First-principles data

crystal; symmetry; method; result; measured
LiReO4; P31c; r2SCAN+rVV10; heat of formation -1.94 eV per atom; LiReO4 (phase not stated): formation enthalpy = -1060.4 kJ/mol (298.15 K)
Bi1 S3 Si1; P2₁/c; DD-RSH-CAM with spin-orbit coupling; calculated electronic band gap 1.98 eV; -
Bi4 Co1 Ni1 O8; P4/n; DFT (r2SCAN); "maximum local magnetic moment 1.46 μ_B; saturation magnetic polarisation J_s 0.00 T"; -
Li2Sc2CS2; R-3m; DFT (r2SCAN); magnetic moment per atom 0.00 μB per atom; -
As1 Co1 Ta1; Pnma; DFT (PBE); magnetic moment per atom 0.00 μB per atom; -
Ni2CrO5; I41/amd; r2SCAN+U; "maximum local magnetic moment 1.62 μ_B; saturation magnetic polarisation J_s 0.00 T; energy gain of the FM state over the most stable alternative spin configuration -39 meV per magnetic atom"; -
In2 Pt1 Te4; I4/m; DFT (r2SCAN); compression modulus 22 GPa; -
Te3 Th1; P2₁/m; rev-vdW-DF2; "ρ 7.26 g/cm^3; energy above the lowest-energy combination of other phases -4 meV per atom"; density = 7.4 g/cm³ (monoclinic, pycnometric)